DFT results

amorphous SiO2 with a surface concentration of 1.4 free –OH sites/nm², etch step (*O)3Si(OH) + HF(g) + H2O(g) → (*O)3SiF + H2O(g) + H2O(g) (HF replacing OH, with H2O as the proton's relay), Si site, reactant r(Si-O) = 1.62, 1.63, 1.65, 1.66 Å, rupture of the 1.62 Å bond, A_cell = 1.45 nm²; transition-state theory on RPBE//r2SCAN+rVV10 (remark: r2SCAN+rVV10 missed its lab check on barriers; one patch of a glass that a learned potential made; one site of one small amorphous model; the surface is metastable, as it has a lower form); log10 of the rate constant in s⁻¹ for reaction from the adsorbed state at 25 °C -2.3; log10 of the rate constant in s⁻¹ for reaction from the adsorbed state at 250 °C 3.5; log10 of the rate constant in s⁻¹ for reaction from the adsorbed state at 600 °C 6.5
β-phase ZrF4(100), ligand transfer F* + Ga(NMe2)3 → NMe2* + GaF(NMe2)2, which hands NMe2 to a top Zr atom (originally bonded to 6 F), periodic surface cell, 1.54 nm² in area; transition-state theory on rev-vdW-DF2//r2SCAN+rVV10 (remark: r2SCAN+rVV10 missed its lab check on barriers; a lower path may exist; the products lie above the transition state); log10 of the rate constant (s⁻¹) from the adsorbed state at 150 °C 5.4; log10 of the rate constant (s⁻¹) from the adsorbed state at 250 °C 6.8; log10 of the rate constant (s⁻¹) from the adsorbed state at 350 °C 7.8